[B2GP-PLYP-D3(BJ)//ωB97X-D3(BJ)] gas-phase dissociation NMe3 → CH2NMe2 + H, parent molecule: trimethylamine (remark: not checked against measurements): dissociation energy at 0 K = 3.79 eV
[ωB97M-V//ωB97X-D3(BJ)] the gas-phase dissociation VO(OH)2 → VO(OH) + OH (remark: not checked against measurements; unsure, as CCSD(T) disagrees): dissociation energy at 0 K = 4.57 eV
[PBE0-D3(BJ)//ωB97X-D3(BJ)] gas-phase dissociation SnEtCl → SnCl + C2H5 (remark: not checked against measurements): dissociation energy at 0 K = 2.09 eV
[ωB97M-V//ωB97X-D3(BJ)] the gas-phase dissociation NbF4(NCO) → NbF4 + NCO (remark: not checked against measurements): dissociation energy at 0 K = 3.73 eV
[PBE0-D3(BJ)//ωB97X-D3(BJ)] the gas-phase dissociation BCl2(NMe2) → BCl(NMe2) + Cl (remark: not checked against measurements): dissociation energy at 0 K = 5.07 eV
[B2GP-PLYP-D3(BJ)//ωB97X-D3(BJ)] gas-phase dissociation EtCHO → CH3CH2CO + H, parent molecule: propanal (remark: not checked against measurements): dissociation energy at 0 K = 3.68 eV
[PBE0-D3(BJ)//ωB97X-D3(BJ)] the gas-phase dissociation IrClBr → IrBr + Cl (remark: not checked against measurements): dissociation energy at 0 K = 3.98 eV
[ωB97M-V//ωB97X-D3(BJ)] the gas-phase dissociation AuH → Au + H (remark: not checked against measurements): dissociation energy at 0 K = 2.95 eV